Q: What does r²SCAN give for a N_i center in trigonal Al3 Pd2 (space group #164) (displacing one Pd atom from its lattice site) (remark: not checked against measurements; a lower pair with a displaced host atom isn't counted)?
A: The formation energy relative to the most stable N site in the extreme Pd-rich limit, where a native defect has zero formation energy is 0.00 eV, the formation energy relative to the most stable N site in the extreme Al-rich limit, where a native defect has zero formation energy is 0.70 eV and the defect formation energy relative to the lowest-energy N site, with chemical potentials halfway between their extremes is 0.17 eV.

Task: estimate the r²SCAN result for a N_i-V_W pair in tetragonal Si3 W5 (space group #140) (vacancy on the 16k W site, in a hole beside the vacant site) (remark: not checked against measurements; a lower pair with a displaced host atom isn't counted).
Answer: formation energy relative to the most stable N site in the extreme W-rich limit, where a native defect has zero formation energy 1.19 eV, formation energy relative to the most stable N site in the extreme Si-rich limit, where a native defect has zero formation energy 0.60 eV and defect formation energy relative to the lowest-energy N site, with chemical potentials halfway between their extremes 0.60 eV